Calculated properties

rev-vdW-DF2//r2SCAN+rVV10 predicts that the reaction CoCp(CO)2 → Co(C5H5)(CO)* + CO* (CoCp(CO)2 = dicarbonyl(cyclopentadienyl)cobalt) at a full inhibitor layer of butanethiol (bound by BuSH → C4H9S* + ½ H2; 6.1 per nm²), less one molecule per cell, on bare (111) face of copper (1.48 nm² cell) (remark: not checked against measurements) has a ΔE, separated reactants → adsorbed products of 1.43 eV.

transition-state theory on HSE06-D3(BJ)//r2SCAN+rVV10 gives the reaction Si-H* + MoO2Cl2 → Si-MoO2Cl* + HCl on Si(110):H with one Si–H bond per top-layer atom (1.25 nm² cell, gas at 10 Pa) (remark: r2SCAN+rVV10 missed its lab check on sticking probabilities; a higher saddle may lie on the way; a spin crossing wasn't calculated; an unconfirmed saddle; from a constrained structure, not a true saddle) a log10(k/s⁻¹) from the adsorbed state at 250 °C of -2.6.

rev-vdW-DF2//r2SCAN+rVV10 predicts that the reaction O-H* + MoOCl4 → O-MoCl4(OH)* on a-Si<sub>2</sub>N<sub>2</sub>O (NH<sub>2</sub>: 1.7 nm⁻², OH: 3.4 nm⁻², NH: 3.4 nm⁻²) (1.18 nm² cell) (remark: r2SCAN+rVV10 missed its lab check on barriers; a lower path may exist; its edge-sharing tetrahedra may be unusually reactive; one patch of a glass that a learned potential made; the slab has a lower form) has a barrier height measured from the adsorbed state of 1.06 eV and a saddle-point energy relative to the isolated reactants of 0.09 eV.

r2SCAN+rVV10 predicts that tetrakis(dimethylamido)hafnium adsorbed on a full inhibitor layer of acetylacetone (enol) (bound by Hacac + OH* → C5H7O2* + H2O; 2.8 per nm²), less one molecule per cell, on Cu<sub>2</sub>O(100) with 5.6 bridging OH per 100 Å² (model for the native oxide on copper) (1.43 nm² cell) has a minimum adsorbate–surface H–H distance of 1.85 Å, a z(Hf, precursor) − z(top heavy atom, undisturbed layer) of 1.6 Å and a total Bader charge of the adsorbed molecule of 0.01 e.

transition-state theory on r2SCAN+rVV10 gives (cyclopentadienyl)tris(dimethylamido)hafnium adsorbed on a full inhibitor layer of butyltrihydroxysilane (bound by Si(nBu)(OH)3 → SiC4H11O3* + ½ H2; 5.1 per nm²), less one molecule per cell, on bare (0001) face of ruthenium (1.57 nm² cell) (remark: not checked against measurements; the reference layer relaxed to a lower form; with estimated vibrations) a log10 of the molecular desorption rate constant in s⁻¹ at 150 °C of 11.7.

r2SCAN+rVV10 predicts that the reaction Ru(EtCp)2 → Ru(EtCp)* + EtCp* (Ru(EtCp)2 = bis(ethylcyclopentadienyl)ruthenium) at a full inhibitor layer of aniline (bound by aniline → C6H6N* + H*; 2.7 per nm²), less one molecule per cell, on clean (010) surface of orthorhombic NiSi (Pnma, b < a and b < c) (1.13 nm² cell) (remark: not checked against measurements; the slab has a lower form) has a ΔE, separated reactants → adsorbed products of -1.73 eV.

transition-state theory on r2SCAN+rVV10 predicts that the reaction [C4H9O3P]* + Ru(tmm)(CO)3 → [C4H9O3P]Ru(tmm)(CO)2* + CO (Ru(tmm)(CO)3 = tricarbonyl(trimethylenemethane)ruthenium) at a full inhibitor layer of butylphosphonic acid (bound by BuPO3H2 → PC4H10O3* + H*; 2.8 per nm²), less one molecule per cell, on wurtzite CoO(0001) with 5.7 bridging OH per nm² (a model of cobalt's native oxide) (1.40 nm² cell, gas at 10 Pa) (remark: not checked against measurements; an unconfirmed saddle; with estimated vibrations) has a log10 A (s⁻¹), reaction from the adsorbed state, 250 °C of 13.3 and a log10(k/s⁻¹) from the adsorbed state at 250 °C of -6.1.

optB88-vdW//r2SCAN+rVV10 gives the reaction N-H* + SiCl4 → N-SiCl3* + HCl on amorphous Si<sub>3</sub>N<sub>4</sub> with 4.3×10¹⁴ cm⁻² NH<sub>2</sub> and 4.3×10¹⁴ cm⁻² NH (1.16 nm² cell) (remark: r2SCAN+rVV10 missed its lab check on barriers; a lower path may exist; an adduct forms first, over the path's highest saddle; its edge-sharing tetrahedra may be unusually reactive; one patch of a glass that a learned potential made; the slab has a lower form) a transition-state energy (relative to the separated reactants, after an earlier step) of -0.51 eV and a transition-state energy of an earlier step on adsorption (relative to the separated reactants) of -0.35 eV.

transition-state theory on rev-vdW-DF2//r2SCAN+rVV10 predicts that the reaction CHO2* + H2O → HCOOH + OH* at a full inhibitor layer of HCOOH (bound by HCOOH → CHO2* + ½ H2; 7.4 per nm²) on bare (110) face of tungsten (1.48 nm² cell, gas at 10 Pa) (remark: r2SCAN+rVV10 missed its lab check on layers' densities and losses; the loss may only thin the layer) has a lg(r<sub>net</sub> / s⁻¹) per site, competing pathways excluded, T = 150 °C of -7.2, a lg(r<sub>net</sub> / s⁻¹) per site, competing pathways excluded, T = 250 °C of -4.5, a lg(r<sub>net</sub> / s⁻¹) per site, competing pathways excluded, T = 350 °C of -2.8 and a lg(r<sub>net</sub> / s⁻¹) per site, competing pathways excluded, T = 450 °C of -1.5.

transition-state theory on ωB97M-V//r2SCAN+rVV10 gives the reaction [C8H17O3P]H* + Hf(NMe2)4 → [C8H17O3P]Hf(NMe2)3* + HNMe2 (Hf(NMe2)4 = tetrakis(dimethylamido)hafnium) at a full inhibitor layer of octylphosphonic acid (bound by OctPO3H2 + OH* → PC8H17O3* + H* + H2O; 5.0 per nm²), less one molecule per cell, on amorphous HfO2 with 6.7 OH per nm² (1.19 nm² cell, gas at 10 Pa) (remark: not checked against measurements; from a constrained structure, not a true saddle; one patch of a glass that a learned potential made; the reference layer relaxed to a lower form; with estimated vibrations) a log10(k/s⁻¹) from the adsorbed state at 250 °C of -32.8.

r2SCAN+rVV10 gives Co(CO)3(NO) adsorbed on a full inhibitor layer of butanethiol (bound by BuSH → C4H9S* + ½ H2; 5.6 per nm²), less one molecule per cell, on bare TiN(100) (1.78 nm² cell) (remark: not checked against measurements; its electronic state is in doubt; the reference layer relaxed to a lower form) an adsorption energy of the intact molecule, negative when bound of -0.39 eV.

optB88-vdW//r2SCAN+rVV10 gives H2 adsorbed on amorphous WO3 with 4.1 OH per nm² (a model of tungsten's native oxide), carrying the product of O-H* + Mo(NtBu)2(NMe2)2 → O-Mo(NtBu)2(NMe2)* + HNMe2 (1.46 nm² cell) (remark: not checked against measurements; one patch of a glass that a learned potential made; the precursor's own reaction is doubtful) an adsorption energy of the intact molecule, negative when bound of -0.14 eV.

r2SCAN+rVV10 gives tetrakis(dimethylamido)hafnium adsorbed on a full inhibitor layer of (dimethylamino)trimethylsilane (bound by SiMe3(NMe2) + H* → SiC3H9* + C2H7N; 2.3 per nm²), less one molecule per cell, on hydroxylated rutile SnO<sub>2</sub>(110) surface, terminal OH density 4.7 nm⁻² and bridging OH density 4.7 nm⁻² (1.29 nm² cell) (remark: sensitive to the slab's thickness) a minimum N(molecule)–H(surface) distance of 1.83 Å, a z(Hf, precursor) − z(top heavy atom, undisturbed layer) of 1.4 Å and a total Bader charge of the adsorbed molecule of 0.12 e.

transition-state theory on r2SCAN+rVV10 predicts that the reaction Ru(tmm)(CO)3 → C7H5O3Ru* + H* (by C-H scission; Ru(tmm)(CO)3 = tricarbonyl(trimethylenemethane)ruthenium) at a full inhibitor layer of pyridine (bound by pyridine → C5H4N* + ½ H2; 4.2 per nm²) on bare (111) face of platinum (1.67 nm² cell, gas at 10 Pa) (remark: not checked against measurements; assumes that the H is carried off; the inhibitors move aside, over an unknown barrier; with estimated vibrations) has a lg(r<sub>net</sub> / s⁻¹) per site, competing pathways excluded, T = 150 °C of -16.0, a lg(r<sub>net</sub> / s⁻¹) per site, competing pathways excluded, T = 250 °C of -13.3 and a lg(r<sub>net</sub> / s⁻¹) per site, competing pathways excluded, T = 350 °C of -11.4.

rev-vdW-DF2//r2SCAN+rVV10 predicts that the reaction MoO(OH)(acac)2* + H2 → (MoO(OH)(acac)2·H2)* (with its H-H bond parted) on AlN(0001), with NH2 on three in four of the top Al atoms and NH3 on the rest, carrying the product of N-H* + MoO2(acac)2 → N-MoO(OH)(acac)2* (1.00 nm² cell) (remark: not checked against measurements; the path was followed in a higher electronic state; the polar slab has an unscreened field; the precursor's own reaction is doubtful; the reference surface relaxed to a lower form) has a barrier height measured from the adsorbed state of 1.62 eV and a saddle-point energy relative to the isolated reactants of 1.49 eV.

transition-state theory on optB88-vdW//r2SCAN+rVV10 predicts that WCl5 adsorbed on a full inhibitor layer of bis(dimethylamino)dimethylsilane (bound by SiMe2(NMe2)2 + H* → SiC4H12N* + C2H7N; 1.8 per nm²) on amorphous Al2O3 with 7.2 OH per nm² (1.11 nm² cell, gas at 10 Pa) (remark: not checked against measurements; it binds more strongly between the inhibitors; one patch of a glass that a learned potential made; rates may be too high at low temperature; the slab has a lower form; with estimated vibrations) has a log10 of the fractional coverage of physisorbed or chemisorbed intact molecules in equilibrium with the gas at 400 °C, not counting reactions of -6.9.